DFT results

With DFT (PBE), we obtain for ordered Sn0.25Ge0.25Si0.5O2 [P3] (remark: doubtful) a mh* (harmonic average over directions) of 2.764 m_0.

Calculations on AlRu2Nb [P4/mmm] with SevenNet-l3i5 (machine-learned potential) yield an elastic modulus C44 of 98.22 GPa and a Poisson's ratio (Voigt–Reuss–Hill average) of 0.377.